Computed values

GGA-PBEsol predicts that Ca3Ga4Pb2 in C2/m has a formation energy of -0.42 eV per atom. r²SCAN predicts that Mo2TaVSe8 in Pmm2 has a density of states within about 0.4 eV of the Fermi level of 0.445 states/eV per atom, a spin polarisation near the Fermi level of -11.79 % and a largest spin moment on one atom of 0.905 μB. HSE06 predicts that TaPd in Pm-3m has a formation energy of -0.03 eV per atom. r²SCAN predicts that Ca4Ni4Cd in C2/m has a density of states within about 0.2 eV of the Fermi level of 0.506 states/eV per atom. GGA-PBEsol predicts that PdSn4 in Ccce (biaxially strained by +3% in the (001) plane, cell otherwise fixed) has a mean in-plane stress, positive in tension of 3.795 GPa. PET-OMat-S (machine-learned potential) gives Ti4CoHg3 in P4/mmm (remark: doubtful: it relaxed to a cell whose proportions differ from the given one's by over 8%) a volume of 17.4 Å³ per atom. rev-vdW-DF2 predicts that CSe2 (carbon diselenide) in Pa-3 (6 GPa) has a hole mass (harmonic mean over directions) of 0.614 m_e. r²SCAN gives Co2Al3 in I4/mmm (1.5 GPa) a net magnetic moment of 0.23 μB per atom.